First-principles data

1. Cs2Cu2USe4 (C2/m): r2SCAN+rVV10 shifted to the HSE06 gap theoretical absorption threshold measured from the band-gap energy 0.40 eV, direct absorption edge (α = 10 μm⁻¹) 2.28 eV, α at 589 nm (direct transitions only) 0.56 per μm, maximum theoretical PV efficiency for a 0.5-micrometer-thick absorber (direct absorption only) 17.2 %